Computed values

According to PBEsol, a neutral Pt vacancy in Nb2PtNi [P4/mmm] (32-atom cell, from the pure elements) has a formation energy of 3.8 eV. According to SCAN+rVV10, a neutral N vacancy (next to 1 In, 1 Sc and 4 Y) in ordered YSc0.5In0.5N2 [Cmmm] (32-atom cell, from the pure elements) (remark: doubtful: it includes the strain energy of another functional's geometry) has a formation energy of 3.6 eV. According to r2SCAN+SOC, a neutral Zr vacancy (site 1 of 3) in Zr2S3 [R-3] (40-atom cell, Zr-rich) (remark: doubtful: it includes the strain energy of another functional's geometry) has a formation energy of 2.2 eV. According to PET-OMat-S (machine-learned potential), a neutral Ga vacancy (next to 6 Ga, 3 Hf and 3 V) in HfV3Ga2N2 [P3m1] (32-atom cell, from the pure elements) has a formation energy of 2.5 eV. At the r2SCAN level, a neutral Cd vacancy (next to 4 Se) in MgCd5S2Se4 [R3] (24-atom cell, from the pure elements) shows a formation energy of 4.0 eV. At the r2SCAN+SOC level, a neutral Ag vacancy in Y4Ag [I4/m] (25-atom cell, Ag-rich) (remark: doubtful: it includes the strain energy of another functional's geometry) shows a formation energy of 1.4 eV. At the PET-OMat-S (machine-learned potential) level, a neutral Mo-on-W antisite (site 2 of 2) in TiW2MoAl12 [Pmm2] (32-atom cell, from the pure elements) shows a formation energy of -0.6 eV. At the MS1 level, a neutral Pd vacancy (site 1 of 4) in Sc2HfPd9 [P4/mmm] (24-atom cell, from the pure elements) (remark: doubtful: it includes the strain energy of another functional's geometry) shows a formation energy of 2.3 eV. At the PET-OMat-S (machine-learned potential) level, a neutral Ag vacancy (8-fold site) in Pd7Ag6 [R-3m] (52-atom cell, Pd-rich) shows a formation energy of 1.0 eV. At the r2SCAN+SOC level, a neutral Cu vacancy (site 2 of 11) in Cu11Sb3 [Pm] (28-atom cell, Cu-rich) (remark: doubtful: it includes the strain energy of another functional's geometry) shows a formation energy of -0.2 eV. At the PBEsol level, a neutral S vacancy (next to 3 Ag and 1 Nb) in Ag6TaNbS8 [P-4m2] (32-atom cell, from the pure elements) shows a formation energy of 2.7 eV. At the r2SCAN+D4 level, a neutral S vacancy (next to 3 Cd and 1 Mg) in Mg2Cd4S3Se3 [P3m1] (36-atom cell, from the pure elements) shows a formation energy of 3.7 eV. According to r2SCAN+SOC, a neutral N vacancy (site 5 of 5) in Ga6N5Sb [Pm] (24-atom cell, from the pure elements) (remark: doubtful) has a formation energy of 2.1 eV. According to PBEsol, a neutral Ir vacancy in Zr4IrPt [P4/mcc] (24-atom cell, from the pure elements) has a formation energy of 3.4 eV. At the HSE06 level, a neutral Au-on-Cu antisite in Au4Cu [C2/m] (30-atom cell, Au-rich) (remark: doubtful: it includes the strain energy of another functional's geometry) shows a formation energy of 0.2 eV. At the PBEsol level, a neutral Yb vacancy in YbCu4In [F-43m] (24-atom cell, from the pure elements) shows a formation energy of 2.5 eV. At the HSE06 level, a neutral Sn vacancy (5-fold site) in Pb2CdSn3S6 [P-1] (36-atom cell, from the pure elements) (remark: doubtful: it includes the strain energy of another functional's geometry) shows a formation energy of 0.8 eV. At the optB88-vdW level, a neutral O interstitial in HFeO2 [P1] (32-atom cell, from the pure elements) (remark: doubtful: it includes the strain energy of another functional's geometry) shows a formation energy of 1.5 eV. According to PBEsol, a neutral Ta vacancy (next to 5 Ta and 3 W) in Ta3W2Mo [Pm] (36-atom cell, from the pure elements) has a formation energy of 3.8 eV. At the PBEsol level, a neutral Cu vacancy in AgCuAl3 [I4mm] (45-atom cell, from the pure elements) shows a formation energy of 0.7 eV. According to r2SCAN, a neutral Ga-on-Bi antisite in BiGaO3 [Cm] (30-atom cell, from the pure elements) has a formation energy of -0.1 eV. At the optB88-vdW level, a neutral Al vacancy in ZnAl [P4/nmm] (32-atom cell, Zn-rich) (remark: doubtful: it includes the strain energy of another functional's geometry) shows a formation energy of 0.3 eV. At the SevenNet-l3i5 (machine-learned potential) level, a neutral O vacancy (4-fold site) in Sc6BiO12 [R-3] (38-atom cell, from the pure elements) shows a formation energy of 0.5 eV. At the r2SCAN level, a neutral Na vacancy in NaTi2O4 [Fd-3m] (28-atom cell, from the pure elements) shows a formation energy of 1.8 eV. According to r2SCAN, neutral H in an interstitial position in Pd4Au2Ag [P1] (28-atom cell, from the pure elements) has a formation energy of -0.1 eV. At the PET-OMAD-S (machine-learned potential) level, a neutral N vacancy (next to 6 In) in YIn3N4 [Pm-3m] (32-atom cell, from the pure elements) shows a formation energy of 1.1 eV. According to HSE06, a neutral B-on-Zn antisite in Sc2Rh5ZnB2 [P4/mbm] (40-atom cell, from the pure elements) (remark: doubtful: it includes the strain energy of another functional's geometry) has a formation energy of 1.4 eV. According to r2SCAN+rVV10, a neutral Se vacancy in Y6Te3Se2 [C2/m] (33-atom cell, from the pure elements) has a formation energy of 4.7 eV. According to PET-OMAD-S (machine-learned potential), a neutral Zn-on-Te antisite (site 4 of 8) in ordered Hg0.625Zn0.375Te [P1] (32-atom cell, from the pure elements) has a formation energy of 2.1 eV. At the BEEF-vdW level, the neutral Ir self-interstitial in ordered LaIr2Ge0.5Si1.5 [P-4m2] (30-atom cell, from the pure elements) (remark: doubtful: it includes the strain energy of another functional's geometry) shows a formation energy of 2.8 eV. At the r2SCAN+rVV10 level, a neutral Zr-on-Pd antisite in Zr6PtPd [Pm-3] (32-atom cell, from the pure elements) shows a formation energy of 2.0 eV. According to PBEsol, a neutral Ni vacancy in Ti2CoNi2Si10 [R-3m] (45-atom cell, from the pure elements) has a formation energy of 2.5 eV.